First-principles data

r2SCAN ΔSCF on r2SCAN+rVV10 geometries predicts that a Cl atom (in Cl3Hf; bonded to Hf) of reacted HfCl4 (split into Cl3Hf (on Ga and O) and Cl (on Ga)) on pristine β-Ga₂O₃(010) (coverage 0.73 per nm²) (remark: not checked against measurements; the surface is metastable, as it has a lower form; other products may be lower) has a core-level Cl 2p3/2 binding-energy shift (relative to Cl bonded to Hf in gaseous HfCl4) of -2.41 eV, an initial-state part of the Cl 2p3/2 shift (relative to Cl bonded to Hf in gaseous HfCl4) of -1.42 eV and a final-state (screening) part of the Cl 2p3/2 shift (relative to Cl bonded to Hf in gaseous HfCl4) of -0.99 eV.

ωB97M-V/SMD//B3LYP-D4 predicts that the reaction of the F⁻ anion with the silicon nitride model compound SiF₃-N(SiH₃)₂ to break the Si–N bond under aqueous conditions (4 further explicit waters, etchant at 1 mol/L, associative path) (remark: this method missed its lab check; no saddle was found, so a constrained structure stands in for it; in ωB97M-V/SMD it lies below a neighboring minimum, so is no barrier from that side) has a Gibbs energy of the first transition state relative to the separated reactants (Si-F forms, 25 °C) of 28.9 kJ/mol.

rev-vdW-DF2 predicts that the reaction MoBr4* → MoBr3* + Br* on Si-terminated Mo3Si(110) precovered with 7.4 Cl per nm² (1.35 nm² cell) (remark: this method missed its lab check on clean surfaces' barriers; the layer rearranges into a higher form than its reference, and a lower one may exist) has an activation barrier from the adsorbed reactant of 0.36 eV.

HSE06 gives Ni(La) in hexagonal lanthanum oxide in P3̄m1 (net spin 2 μB at charge -1 and 1 μB at charge -2, in a metastable form at charge -2) (remark: it has rearranged away from the named sites; one vibration describes it poorly; such barriers missed their lab check, and real ones can be far lower) a classical capture barrier from the configuration-coordinate curves (electron capture at charge -1) of 0.00 eV and a Marcus capture barrier (electron capture at charge -1) of 0.00 eV.

RPBE on r2SCAN geometries gives In migration by the interstitial mechanism in RuSi in Pm-3m (remark: not checked against measurements) a migration barrier (in all three dimensions) of 3.09 eV and a solution energy at the highest saddle (against bulk In) of 10.72 eV.

r2SCAN on HSE06 geometries gives a nearest-neighbor Ti(Mg)–B(Mg) pair in B1 magnesium oxide (charge -1, spin 1, about Cs symmetry, nucleus: O with 5 Mg at 1.96 to 2.07 Å, 3.68 Å from the atom with the most spin, mean of 2 alike) (remark: in a test radical the isotropic part was over 25% off the all-electron value) an isotropic ¹⁷O hyperfine coupling a of -11.4 MHz and an axial ¹⁷O hyperfine coupling b (A∥ = a + 2b) of -2.11 MHz.

HSE06 predicts that V_As near the interface of coherently strained Al₀.₂₅Ga₀.₇₅As on GaAs(001) (3.5 Å into the GaAs from interface 1, at a site bonded to 4 Ga) (remark: one site in one model; one charge is only metastable; this method missed its lab check) has a vertical level above valence band of GaAs (charge +2 to +1) of 0.40 eV, a relaxation energy after the vertical transition (charge +2 to +1) of 0.63 eV and a mass-weighted displacement ΔQ between the charge states (+2/+1) of 11.6 amu^½ Å.

r2SCAN ΔSCF gives Co on Al's site in rhombohedral LaAlO3 in R-3c (charge 0, atom: O with 1 Al at 1.92 Å, 1 Co at 1.92 Å and 4 La at 2.48 to 2.87 Å, 1.9 Å from the defect) (remark: such values missed their lab check) a core-level O 1s binding-energy shift (relative to the perfect crystal) of -0.04 eV, an initial-state part of the O 1s shift (relative to the perfect crystal) of 0.33 eV and a final-state (screening) part of the O 1s shift (relative to the perfect crystal) of -0.37 eV.

r2SCAN gives an H atom (neighbours Zn at 1.58 Å (which has 3 O), In at 2.00 Å (4 O); nearest O at 2.45 and 2.76 Å) at an O vacancy holding one H (charge 0; as H on metal; the missing O was bonded to 2 In and 2 Zn; nearest metals In at 1.7 Å, In at 2.1 Å, Zn at 2.5 Å, Zn at 2.7 Å and Zn at 2.9 Å) in amorphous indium gallium zinc oxide with an atomic ratio of In:Ga:Zn = 5:1:6 (remark: a learned potential made the glass; it may ionize in a larger cell; this form is never the stable one in HSE06) a net s spin on the atom (in its PAW sphere) of 0.018 electrons.

PBEsol predicts that a kink in the B step (close-packed, with a triangular microfacet) on the (111) surface of Rh in Fm-3m (unreconstructed, from the vicinal (17 19 9) surface with kinks 12.0 Å apart and terraces 7.7 Å wide) has a lowering of the kink energy by relaxation of 16 meV and a number of missing neighbours per kink (within 3.20 Å, beyond the straight step's) of 1.

r2SCAN gives a nearest-neighbor W(Hf)–La(Hf) pair in m-hafnium oxide (in its lowest form at each charge) (remark: the supercell may bias an open shell's anisotropy; not checked against measurements) a slope of the formation energy with tensile biaxial strain in the (001) plane (charge 0) of -182 meV/% and a slope of the formation energy with tensile strain under uniaxial stress along [100] (charge 0) of -64 meV/%.

r2SCAN+rVV10 predicts that the reaction O-HfCl3* + AcOH → O-HfCl2(OAc)* + HCl (co-reactant's ligand exchange; following O-H* + HfCl4 → O-HfCl3* + HCl; the grafted Hf is bonded to one O and one OH of the surface) on α-cristobalite SiO₂(101) terminated by 4.9 non-geminal single silanol groups per nm² (1.63 nm² cell) has a length of the new Hf-O bond in the product of 2.25 Å.

HSE06 on r2SCAN geometries gives a Zn atom (bonded to 4 O; 3.91 Å from the defect) at an O vacancy holding two H (charge +2; as one H on metal and a hydroxyl; the missing O was bonded to 2 In and 2 Zn; nearest metals Zn at 1.9 Å, In at 2.2 Å, In at 2.5 Å, Zn at 2.6 Å and Ga at 3.3 Å) in amorphous indium gallium zinc oxide with an atomic ratio of In:Ga:Zn = 1:1:2 (remark: such values missed their lab check; a learned potential made the glass) a quadrupole coupling C_Q of ⁶⁷Zn of 14.7 MHz.

HSE06 predicts that Si-on-Ga substitution near the Si₃N₄/polar GaN interfaces (4.0 Å into the GaN from interface 2, the N face, (000-1), of GaN against Si3N4, at a site bonded to 4 N, Fermi level at the VBM of GaN, against Si and α-Ga) (remark: one site in one model; a hybrid's energy for a metal is a doubtful reference; not checked against measurements) has a formation energy (charge +1) of -3.32 eV.

r2SCAN on HSE06 geometries predicts that Au(C) in diamond (carbon) (charge -2, spin 1/2, about Cs symmetry, nucleus: C with 4 C at 1.52 to 1.55 Å, 2.32 Å from the atom with the most spin, mean of 2 alike) (remark: in a test radical the isotropic part was over 25% off the all-electron value) has an isotropic ¹³C hyperfine coupling a of 35.5 MHz and an axial ¹³C hyperfine coupling b (A∥ = a + 2b) of 3.03 MHz.

HSE06 ΔSCF gives an O atom (bonded to 1 Si at 1.60 Å and 1 Ga at 1.82 Å with an angle of 126°; 2.5 Å from the defect's centre; 0.9 Å into the amorphous SiO2 from the interface at the Ga face (0001) of GaN) at a Ga dangling bond (backed by three N) with added OH (charge 0; 0.4 Å into the amorphous SiO2 from the interface at the Ga face (0001) of GaN) in a stack of GaN capped with SiO₂ on its polar surfaces (remark: atoms' shifts narrowly missed their lab check; one small model of the interface) a core-level O 1s binding-energy shift (relative to the mean line inside the amorphous SiO2 without the defect) of -1.25 eV.

harmonic transition-state theory on rev-vdW-DF2 gives the reaction SiBrCl* → SiCl* + Br* on Si-terminated ZrSi2(021) (axes c < a < b) (remark: this method missed its lab check on barriers) a log10 of the forward rate constant in s⁻¹ (200 °C) of 9.9, a log10 of the forward rate constant in s⁻¹ (300 °C) of 10.4, a log10 of the forward rate constant in s⁻¹ (400 °C) of 10.7 and a log10 of the backward rate constant in s⁻¹ (300 °C, per site at unit coverages) of 2.1.

harmonic transition-state theory on optB88-vdW//rev-vdW-DF2 predicts that the SiH₃–Cl bond-breaking step SiH₃Cl* → SiH₃* + Cl* on Si-terminated NbSi₂(101̄2) with 3.9 N(CH₃)₂ nm⁻² preadsorbed (1.53 nm² cell) (remark: the same calculation in rev-vdW-DF2 missed its lab check on clean surfaces' barriers; the layer rearranges into a higher form than its reference, and a lower one may exist; any barrier to entering the layer is left out; only an estimate, as no saddle converged) has a log10 of the reaction probability per collision from the gas (300 °C, if the layer doesn't block it) of -4.9.

r2SCAN on r2SCAN+rVV10 geometries gives a free-standing (001) slab of antipolar orthorhombic (Pbca) ZrO₂ with 6 cation layers (indexed on a 10.1 × 5.3 × 5.1 Å cell, bare, doped with 2 Y for Zr and 1 O vacancy per 53 Å² cell, dopants in the outermost cation layer) (remark: not checked against measurements; includes a lasting rearrangement of the host) a solution energy (taking up bixbyite Y2O3 and giving off monoclinic ZrO2) of -0.237 eV per Y and a change on doping in the vacuum-level step (face near the dopants minus far face) of -0.03 eV.

RPBE on r2SCAN geometries predicts that vacancy-assisted magnesium migration in divanadium nitride (V₂N) in P3̄1m (on V's site, paired with a vacancy of V, rich limits set by the pure elements or spontaneous vacancies, ignoring other compounds) (remark: the same calculation in r2SCAN missed its lab check; diffusion in real samples may be far faster) has an activation energy of diffusion with equilibrium vacancies (V-rich) of 4.86 eV and an activation energy of diffusion with equilibrium vacancies (N-rich) of 3.59 eV.

optB86b-vdW gives a bilayer of α-In2Se3-type In2Te3 (fourfold side down) in AbBcA CaAbC stacking (sites lettered from the bottom, anions in capitals) (remark: not checked against measurements; rough, as the gap is nearly or fully closed; a layer's own planes slip at some shifts, so it may keep its form only by symmetry; a layer's own planes begin to slip between the stable stackings; sensitive to the choice of valence shells) an energy relative to AbBcA BcCaB stacking of 21.70 meV per unit cell.

RPBE on r2SCAN geometries predicts that vacancy-assisted lanthanum migration in iridium oxide (IrO₂) in P4₂/mnm (on Ir's site, paired with a vacancy of Ir) (remark: the same calculation in r2SCAN missed its lab check; a structure wasn't relaxed in its final electronic state) has an activation energy of diffusion at a fixed vacancy concentration of 3.31 eV.

rev-vdW-DF2//r2SCAN+rVV10 gives the reaction HCl(g) → HCl(surface, split or whole) on GaN (101̄0) slab with every top Ga bonded to one OH and every top N to one H, plus 4.1 adsorbed HCl per nm² (0.99 nm² cell) (remark: not checked against measurements; a rebuilt layer, which a real surface needn't reach) a mean reaction energy (from zero up to this coverage) of -1.08 eV and a mean reaction energy (from 2.0 per nm² up to this coverage) of -1.06 eV.

r2SCAN+rVV10 on rescaled r2SCAN geometries predicts that F trapped at a vacancy of Nb in NbC in Fm-3m (F next to 5 Nb and 7 C, host C displaced off the lattice sites, including the vacancy's formation, F taken from F2 gas, removed Nb referred to the pure element) (remark: not checked against measurements; the defect's cell may have distorted, which slightly raises its energy) has a solution energy (without zero-point energy) of 2.36 eV and a solution energy (with zero-point energy from r2SCAN) of 2.38 eV.

rev-vdW-DF2 gives the band of the rock of CH3 bonded to three Ru (4 modes per cell) at the reacting site before the step AlMe2* → AlMe* + Me* (earlier: AlMe3 monomer dissociates at its bond to Me) on clean Ru(0001) (1.0 nm² cell) (remark: not checked against measurements; one Me had left the Al atom beforehand, which the equation doesn't show; other bonds also changed, which the equation doesn't show) an infrared intensity (per cell, field normal to the surface) of 0.0 km/mol.

HSE06 on r2SCAN geometries predicts that a Ga atom (bonded to 4 O at 1.81 to 1.87 Å) (the 3rd highest in coupling of 4 such) in amorphous Ga-Zn oxide (Ga:Zn = 2:1) (defect-free, quenched sample 6) (remark: such values missed their lab check; a learned potential made the glass) has a quadrupole coupling C_Q of ⁷¹Ga of -14.1 MHz.

r2SCAN+rVV10//rev-vdW-DF2 gives the reaction CH₃C* → CH₃* + C* on Si-terminated HfSi(210) (axes b < c < a) (remark: not checked against measurements; the surface itself rearranges) a reaction energy (each species adsorbed separately) of 1.05 eV.

HSE06 on r2SCAN geometries gives P on C's site at the Si core of the Lomer edge dislocation in silicon carbide (SiC) in F4̄3m (Burgers vector 1/2⟨110⟩, line along ⟨110⟩, glide plane (001), core structure: 5/7 ring, one defect per 12.3 Å of line) (remark: the same calculation in r2SCAN missed its lab check in Si; the crystal between the cell's cores is strongly sheared) a binding energy to the dislocation (positive if they attract, Fermi level 0.34 eV above the valence band) of 3.17 eV and a binding energy to the dislocation (positive if they attract, Fermi level 2.18 eV above the valence band) of 3.17 eV.

r2SCAN+rVV10//rev-vdW-DF2 predicts that the elementary step SiF₄* → SiF₃* + F* on the Si-precovered (15.3 per nm²) Si-terminated IrSi(011) surface, axes b < a < c (1.57 nm² cell) (remark: the same calculation in rev-vdW-DF2 missed its lab check on clean surfaces' barriers; the surface itself rearranges; the layer is metastable; DFT didn't follow the whole path; it binds differently on the clean surface) has an energy of the transition state less that on the clean surface, both relative to the gas of 0.22 eV.

DD-PBE0 on HSE06 geometries predicts that a nearest-neighbor Fᵢ–B(Ge) pair in zinc-blende SiGe (an ordered alloy, charge -1, spin 1/2, about Cs symmetry, nucleus: Si with 4 Ge at 2.38 to 2.40 Å, 5.54 Å from the atom with the most spin, mean of 2 alike) (remark: this charge is never the stable one; probably depends on the cell's size) has a net spin on the atom (in its Voronoi cell) of 0.021 electrons.

PBEsol on rescaled r2SCAN geometries gives a free-standing 1.09 nm thick (110) film of Ru₂Al₃ in I4/mmm (5 atomic layers) a density of states at the Fermi level of 0.460 states/(eV atom).

HSE06 on r2SCAN geometries predicts that Al-substituted GaP (F-43m, 3.12% Al occupancy on the Ga site, 7.7×10²⁰ cm⁻³) (periodic array of neutral dopants, at the undoped r2SCAN lattice, no spin-orbit coupling) (remark: not checked against measurements) has an energy of the conduction valley at L relative to the band edge (undoped host) of 0.240 eV, a change on doping in the energy of the conduction valley at L relative to the band edge of 0.021 eV, an energy of the conduction valley at Γ relative to the band edge (undoped host) of 0.508 eV and a change on doping in the energy of the conduction valley at Γ relative to the band edge of 0.046 eV.